Compound & Symmetry & Case & Method & Remark & Result \\
\hline
CaIrB(100) & C2/m & t_film = 10.5 Å & DFT (r2SCAN) & - & density of states within about 0.2 eV of the Fermi level 0.302 states/eV per atom \\
Cd2OS & P3m1 & N substituting for O, 11.1% N & DFT (LDA) & doubtful & net spin moment of the cell 0.003 μB; largest spin moment on one atom 0.000 μB \\
Sb6STe8 & Cm & sheet, 1 layer & rVV10 & doubtful & ionization potential 5.42 eV \\
Pb7S3Se4 & C2/m & - & r2SCAN+rVV10 & - & theoretical smallest direct gap 0.567 eV \\
Co2NiPd2Si10 & Immm & - & revTPSS & - & density of states within about 0.4 eV of the Fermi level 0.212 states/eV per atom \\
PbBi2Po4 & R-3m & neutral native Bi interstitial (Bi_i), vs. pure elements, 28 atoms/cell & r2SCAN+rVV10 & - & formation energy 1.83 eV \\
YNi2Cu(11-20) & R-3m & t_film = 6.1 Å & DFT (r2SCAN) & - & surface energy 1.74 J/m² \\
Bi3SbSTe5 & Cm & - & rVV10 & - & lattice constant a 7.623 Å; lattice constant b 4.406 Å; lattice constant c 20.36 Å \\